Calculated properties

We ran r2SCAN+rVV10 on Gd₂O₅Sn [P2₁/c] and found that its atomic volume is 13.5 Å³ per atom.

We ran r²SCAN on LaO₅ScSi [P-1] and found that its atomic volume is 12.9 Å³ per atom.

When AlWO5 [P-421m] is calculated with r2SCAN+rVV10, the atomic volume is 11.4 Å³ per atom.

We ran r²SCAN on Cs3SiTe3 [C2/m] and found that its ρ_calc is 4.11 g/cm^3, its energy above the lowest-energy combination of other phases is -4 meV atom⁻¹ and its E_coh per atom is 2.96 eV per atom.

When Ba₂NiO₅Pd [P-1] is calculated with r2SCAN+U, the site magnetic moment (max.) is 0.89 Bohr magnetons, the saturation magnetisation μ_0M_s is 0.00 T and the E(lowest non-FM order) − E(FM) is -3 meV per magnetic atom.

When ClMnO₇Pb₂Si₂ [P4bm] is calculated with HSE06, the atomic volume is 14.9 Å³ per atom.

When Cu2IrO4 [Imma] is calculated with r²SCAN, the site magnetic moment (max.) is 0.44 Bohr magnetons, the saturation magnetisation μ_0M_s is 0.12 T and the magnitude of the spin polarisation P at the Fermi energy is 43 %.

We ran r²SCAN on Ba2MoTcO6 [P4/mmm] and found that its shear modulus of elasticity is 101 GPa and its elastic modulus is 255 GPa.